Ca5Sr2Rb2 in P4/nmm
functional: r²SCAN+rVV10
D_calc: 1.77 g/cm3
energy above the convex hull of competing phases: 60 meV/atom
E_coh per atom: 1.79 eV atom⁻¹
density of states at the Fermi level: 0.98 per eV per atom

cubic double perovskite TaAlSr2O6
functional: r²SCAN
D_calc: 6.74 g/cm3
energy above the convex hull of competing phases: -55 meV/atom
E_coh per atom: 6.57 eV atom⁻¹

NbZrSe in P4/nmm
functional: r²SCAN
D_calc: 7.01 g/cm3
E_coh per atom: 5.83 eV atom⁻¹
density of states at the Fermi level: 0.577 per eV per atom

La2TlO2 in I4/mmm
functional: GGA-PBEsol
D_calc: 7.47 g/cm3
energy above the convex hull of competing phases: 13 meV/atom
density of states at the Fermi level: 0.25 per eV per atom

RbScTe2 in I4/mcm
functional: r²SCAN+rVV10
D_calc: 4.34 g/cm3
energy above the convex hull of competing phases: 135 meV/atom
E_coh per atom: 3.83 eV atom⁻¹

SrTaO2N in Cmcm
functional: r²SCAN+rVV10
D_calc: 7.59 g/cm3
energy above the convex hull of competing phases: 86 meV/atom
E_coh per atom: 6.81 eV atom⁻¹

AlCuMgLi in F-43m
functional: GGA-PBEsol
D_calc: 3.48 g/cm3
energy above the convex hull of competing phases: 6 meV/atom
density of states at the Fermi level: 0.24 per eV per atom

Na2MgSnSi4O12 in P2/c
functional: r²SCAN
D_calc: 3.70 g/cm3
energy above the convex hull of competing phases: -25 meV/atom
E_coh per atom: 5.75 eV atom⁻¹

CuTiO3 in Imm2
functional: r²SCAN+U
D_calc: 5.22 g/cm3
energy above the convex hull of competing phases: 86 meV/atom

SrLaPd2 in Pmmn
functional: r²SCAN
D_calc: 6.86 g/cm3
energy above the convex hull of competing phases: 6 meV/atom
E_coh per atom: 4.22 eV atom⁻¹
density of states at the Fermi level: 0.65 per eV per atom

Pb2GaZr4N2 in P3m1
functional: r²SCAN
D_calc: 8.72 g/cm3
energy above the convex hull of competing phases: 119 meV/atom
E_coh per atom: 5.54 eV atom⁻¹
density of states at the Fermi level: 0.46 per eV per atom

Al3NdC3 in P63/mmc
functional: r²SCAN
D_calc: 4.71 g/cm3
energy above the convex hull of competing phases: 10 meV/atom
density of states at the Fermi level: 0.05 per eV per atom